First-principles data

We ran r²SCAN+rVV10 on a free-standing (100) slab of polar orthorhombic (Pca21) HfO$_2$ with 6 cation layers (c-polar, 1×2 surface cell (51 Å²), clean faces, 1 Nb_Hf + 1 N_O, both at the outermost cation layer) (remark: this method missed its lab check; the doped film is only metastable; the doped film is only metastable with the dopants in the middle) and found that its E$_{seg}$, energy with the dopant at the segregated site minus that with it at the film center is -0.888 eV per Nb.